Calculated properties

We ran r2SCAN+U+rVV10 on Cl2H2MgMnO2 (space group No. 156) and found that its energy separation to the next valence band of the same spin is 0.00 eV.